{"formula": "C2Ge2Si3Sn", "sg": "No. 38", "case": "pressurized to 6 GPa", "xc": "SCAN", "mean density of states in a window of roughly ±0.2 eV centred on E_F [states/eV per atom]": 0.191}
{"formula": "ReS2Se2W", "sg": "No. 156", "xc": "PBE+D3(BJ)", "mean density of states in a window of roughly ±0.2 eV centred on E_F [states/eV per atom]": 0.493}
{"formula": "Ge4TiV", "sg": "No. 22", "case": "+3% [010] uniaxial strain", "xc": "DFT-PBEsol", "mean density of states in a window of roughly ±0.2 eV centred on E_F [states/eV per atom]": 0.473, "total energy per atom referenced to zero strain [meV atom⁻¹]": 9.356, "stress along the uniaxial loading direction (positive for tension) [GPa]": 6.461}
{"formula": "Pd4Ni2Ge3", "sg": "Amm2", "xc": "SCAN", "mean density of states in a window of roughly ±0.2 eV centred on E_F [states/eV per atom]": 0.303}
{"formula": "Ni3Pd", "sg": "No. 25", "xc": "DFT-r2SCAN", "mean density of states in a window of roughly ±0.2 eV centred on E_F [states/eV per atom]": 1.603, "mean carrier speed at the Fermi energy [10⁵ m/s]": 2.057, "spin polarization around the Fermi energy [%]": -83.19, "highest spin magnetic moment among all atomic sites [μB]": 0.849}
{"formula": "Pd4AuAgSn4", "sg": "Pm", "case": "+3% shear strain between [100] and [010]", "xc": "LAK", "mean density of states in a window of roughly ±0.2 eV centred on E_F [states/eV per atom]": 0.302}
{"formula": "CN4Ti4V", "sg": "No. 71", "xc": "DFT (LDA)", "mean density of states in a window of roughly ±0.2 eV centred on E_F [states/eV per atom]": 0.469}
{"formula": "SrAgNiAs2", "sg": "I-4m2", "xc": "DFT-PBEsol", "mean density of states in a window of roughly ±0.2 eV centred on E_F [states/eV per atom]": 0.369}
{"formula": "ordered PtGe0.5Si0.5", "sg": "No. 25", "case": "keeping the Ni2GeSi lattice", "xc": "MS2", "mean density of states in a window of roughly ±0.2 eV centred on E_F [states/eV per atom]": 0.100}
{"formula": "As2BNi6", "sg": "No. 189", "case": "keeping the Ni6BSi2 lattice", "xc": "DFT (LDA)", "mean density of states in a window of roughly ±0.2 eV centred on E_F [states/eV per atom]": 0.179}
{"formula": "ZnSiN2", "sg": "P-6m2", "xc": "r²SCAN+rVV10", "mean density of states in a window of roughly ±0.2 eV centred on E_F [states/eV per atom]": 0.256, "mean carrier speed at the Fermi energy [10⁵ m/s]": 5.125}
{"formula": "HfSe8W", "sg": "No. 89", "xc": "DFT-PBEsol", "mean density of states in a window of roughly ±0.2 eV centred on E_F [states/eV per atom]": 0.295}
{"formula": "Pd3Pt2RuSi3", "sg": "No. 6", "case": "-1.5% [100] uniaxial strain", "xc": "DFT-PBE", "mean density of states in a window of roughly ±0.2 eV centred on E_F [states/eV per atom]": 0.404}
{"formula": "Al5Au4Cu", "sg": "No. 187", "xc": "DFT-PBE", "mean density of states in a window of roughly ±0.2 eV centred on E_F [states/eV per atom]": 0.396}
{"formula": "CoIrSi2", "sg": "No. 123", "xc": "TPSS", "mean density of states in a window of roughly ±0.2 eV centred on E_F [states/eV per atom]": 0.701, "mean carrier speed at the Fermi energy [10⁵ m/s]": 3.256}
{"formula": "N5Nb2Ta2V", "sg": "No. 12", "xc": "DFT-PBEsol", "mean density of states in a window of roughly ±0.2 eV centred on E_F [states/eV per atom]": 0.465}
{"formula": "PdRuSi", "sg": "No. 38", "xc": "DFT-PBEsol", "mean density of states in a window of roughly ±0.2 eV centred on E_F [states/eV per atom]": 0.570}
{"formula": "Ru", "sg": "Fm-3m", "xc": "WC", "mean density of states in a window of roughly ±0.2 eV centred on E_F [states/eV per atom]": 1.106, "mean carrier speed at the Fermi energy [10⁵ m/s]": 6.695}
{"formula": "AlBi2O6Ru", "sg": "No. 123", "xc": "DFT-PBEsol", "remark": "doubtful", "mean density of states in a window of roughly ±0.2 eV centred on E_F [states/eV per atom]": 0.365}
{"formula": "Co3Fe4Ni", "sg": "No. 25", "case": "biaxial ε_∥ = -2%, (010) plane", "xc": "DFT-PBE", "mean density of states in a window of roughly ±0.2 eV centred on E_F [states/eV per atom]": 1.540, "spin polarization around the Fermi energy [%]": 15.57, "highest spin magnetic moment among all atomic sites [μB]": 2.354}
{"formula": "Al6TaW", "sg": "No. 187", "xc": "optB88-vdW", "mean density of states in a window of roughly ±0.2 eV centred on E_F [states/eV per atom]": 0.621}
{"formula": "tantalum diarsenide", "sg": "No. 139", "xc": "PBE+D3(BJ)", "mean density of states in a window of roughly ±0.2 eV centred on E_F [states/eV per atom]": 0.436}
{"formula": "VNbO4", "sg": "Cmmm", "case": "-4.5% uniaxial strain along [100]", "xc": "DFT-PBE", "mean density of states in a window of roughly ±0.2 eV centred on E_F [states/eV per atom]": 0.659, "spin polarization around the Fermi energy [%]": 87.01, "highest spin magnetic moment among all atomic sites [μB]": 1.288}
{"formula": "AlBe2GaIr4", "sg": "No. 166", "case": "biaxial ε_∥ = +1.6%, (0001) plane", "xc": "DFT (LDA)", "mean density of states in a window of roughly ±0.2 eV centred on E_F [states/eV per atom]": 0.281}